| Compound | Symmetry | System | Method | Remark | Result |
|---|---|---|---|---|---|
| HfSiO4 | I41/amd | P on Si's site next to a vacancy of O, charge 0, spin 1/2, about Cs symmetry | r²SCAN on HSE06 geometries | this charge is never the stable one | total spin population on the Hf atoms 0.57 electrons; total spin population on the O atoms 0.26 electrons; total spin population on the P atoms 0.14 electrons; total spin population on the Si atoms 0.02 electrons |
| amorphous GaZnO_x (Ga/Zn = 2/1) | - | Ga atom (bonded to 4 O; 2.35 Å from the defect) at interstitial H (charge +1; as a hydroxyl; nearest metals Ga at 2.3 Å, Ga at 2.5 Å, Ga at 2.5 Å, Ga at 2.7 Å and Zn at 2.8 Å) | r²SCAN | such values missed their lab check; a learned potential made the glass; includes a lasting rearrangement of the glass | ⁷¹Ga quadrupolar coupling constant C_Q -15.6 MHz; quadrupolar asymmetry parameter ηQ 0.82 |
| ferroelectric LiNbO3 | R3c | Si on Li's site | HSE06 | the host's gap is unsure | (3+/+) CTL below the CBM 0.68 eV |
| a parallel bilayer of MgBr2 on GaSe in AbbA BcA stacking | - | sites lettered from the bottom, anions in capitals, strained to a common lattice | rev-vdW-DF2 | not checked against measurements | valence band maximum with respect to the top-surface vacuum level -5.844 eV; conduction band edge Ec relative to the vacuum level on the upper side -4.080 eV |
| indium- and gadolinium-codoped wurtzite AlN, with 8.33% and 8.33% of cation sites occupied, respectively | - | zero pressure, single Al40In4Gd4N48 SQS realization, uniform (no nucleation or domain walls) switching through the layered hexagonal structure | HSE06 on r²SCAN+rVV10 geometries | not checked against measurements | ferroelectric switching energy barrier 276.7 meV per formula unit |
| HfO2 | Pca21 | F on O's site next to Sr on Hf's site, charge 0, spin 1/2, on the O site with 3 Hf at a mean 2.10 Å, about C1 symmetry, nucleus: O with 1 O at 2.07 Å, 2 Hf at 2.08 Å and 1 Sr at 2.33 Å, with the most spin | HSE06 | this charge is never the stable one; the electron may be partly the host's own | isotropic hyperfine interaction with the oxygen-17 nucleus -56.0 MHz; ¹⁷O anisotropic HFCC A_aniso (A∥ = A_iso + 2A_aniso) -96.6 MHz; CQ(¹⁷O) -9.94 MHz; electric field gradient asymmetry parameter 0.39; N↑ − N↓ in the atom's Voronoi cell 0.595 electrons; integrated s spin density inside the atomic PAW sphere 0.011 electrons |
| Si-terminated hexagonal MoSi2(10-11) with subsurface interstitial O | - | O coverage of 1.4 atoms/nm², most favorable site 2.15 to 4.3 Å beneath the surface | RPBE on rescaled rev-vdW-DF2 geometries | the same calculation in rev-vdW-DF2 missed its lab check on pure metals | O absorption energy relative to H2O(g) − H2(g) (negative if exothermic) 2.78 eV; E_rel with respect to O_ads 3.54 eV |
| the reaction Ir(hfac)(CO)2(g) + 5/2 CH3OH(g) → Ir(s) + 5/2 CHCF(g) + 2 CO2(g) + 5/2 HCHO(g) + 7/2 HF(g) | - | hfac: hexafluoroacetylacetonate | optB88-vdW//rev-vdW-DF2 | this method missed its lab check, putting depositions too far uphill | ZPE-uncorrected reaction energy (electronic energies only) 7.53 eV; free energy change of the reaction at 200 °C, 1 bar of each gas 1.80 eV; free energy change of the reaction at 300 °C, 1 bar of each gas 0.73 eV; free energy change of the reaction at 400 °C, 1 bar of each gas -0.33 eV |
| hydrogen-terminated Si0.5Ge0.5(100) (2×1 reconstruction, one hydrogen atom at each end of every dimer) | - | band of the symmetric C-H stretch of CH3 bonded to C (3 modes per cell) at the reacting site after the step Si-H* + Hf(NEtMe)4 → Si-Hf(NEtMe)3* + HNEtMe, computational cell 1.2 nm² in area | rev-vdW-DF2 | not checked against measurements; one random arrangement of the alloy; the product may have lower forms | infrared band strength per cell for out-of-plane polarisation 13 km/mol |
| OH-terminated SiO2(101) (α-cristobalite, single silanols, 4.9 OH nm⁻²) | - | etch step (*O)3SiF + HCl(g) + H2O(g) → (*O)2SiClF + *OH + H2O(g) (HCl breaking the Si-O back bond, with H2O as the proton's relay), simulation box with 1.63 nm² in-plane area | HSE06-D3(BJ)//r²SCAN+rVV10 with a CCSD(T) cluster correction | r2SCAN+rVV10 missed its lab check on barriers; a higher saddle may lie on the way; a proton is already shared or passed in the adsorbed state | reaction barrier measured from the adsorbed initial state 2.01 eV |
| an O vacancy with added S near the interface of amorphous HfO2 on amorphous InGaZnO4 | - | 5.7 Å into the amorphous HfO2 from interface 1 | r²SCAN | one site in one model; one charge is only metastable; the defect moves or rebonds away from this site; includes a wider rearrangement of the stack; its depth differs with its charge; the same calculation in HSE06 missed its lab check | +2/+1 CTL referenced to the VBM of amorphous InGaZnO4 2.64 eV |
| heterobilayer of HfSSe over GaSe, AbbA CbA stacked, with the HfSSe layer's S, Hf and Se planes in that order going up | - | stacking sequence read from the bottom up, capital letters denote anions, lattice-matched by strain | rev-vdW-DF2 | not checked against measurements | electrostatic potential of the top vacuum region relative to the bottom one -47.9 mV; interlayer shear mode of rigid layers 14.2 1/cm; out-of-plane rigid-layer mode frequency 26.9 1/cm |
| sinoite (Si2N2O) | - | C–vacancy complex (C_{N}–V_{O}), lowest-energy configuration for each charge state | HSE06 | the supercell may bias an open shell's anisotropy; not checked against measurements | defect level E(+1/0) − Ev, hydrostatic strain with ΔV/V₀ = -1.5% 1.755 eV; defect level E(+1/0) − Ev, hydrostatic strain with ΔV/V₀ = +1.5% 2.118 eV; defect level E(+1/0) − Ev, (001) biaxial strain of -2% 1.509 eV; defect level E(+1/0) − Ev, (001) biaxial strain of +2% 2.541 eV; (+1/0) charge transition level above the VBM at -1% strain under uniaxial stress along [100] 1.838 eV; (+1/0) charge transition level above the VBM at +1% strain under uniaxial stress along [100] 2.027 eV |
| H loss from SiH2I2* to give SiHI2* and H* on the Si-terminated (111) facet of NiSi2 already carrying 15.6 Ni adatoms per nm² | - | slab area 1.15 × 10⁻¹⁴ cm² per cell | optB88-vdW//rev-vdW-DF2 | the same calculation in rev-vdW-DF2 missed its lab check on clean surfaces' barriers; the top lies below the separated reactants or products | reverse activation energy relative to the separately adsorbed products -0.03 eV; transition-state energy relative to the gas-phase reactant -2.36 eV |
| P_Co at the Σ3 (112)[1-10] STGB in fluorite-type CoSi2 | - | solute coverage 2.89 atoms/nm² | PBEsol + Landauer transport | the same calculation in r2SCAN missed its lab check on pure metals' clean boundaries; the solute changed the boundary's structure; may not be converged | solute-induced increase in specific grain boundary resistance 0.36 fΩ m²; area-normalized resistance 1.97 fΩ m²; average reflection probability R 61.6 %; Landauer–Büttiker conductance per unit area 0.3135 ×10¹⁵ S/m² |
| a free-standing (111) film of 5 cation layers cut from cubic (fluorite, Fm-3m) CeO2 | - | with 3 × (O replaced by NH) on each face per 51 Å² cell | LDA on r²SCAN+rVV10 geometries | not checked against measurements | surface energy (mean of both faces, relative to the crystal and free NH3 and H2O at 0 K) 2.25 J m⁻²; energy relative to the bulk cubic (fluorite, Fm-3m) phase and free NH3 and H2O at 0 K 717.1 meV per cation; energy of reaction of the bare film with NH3 to release H2O, per O replaced by NH (exothermic if negative) 1.309 eV |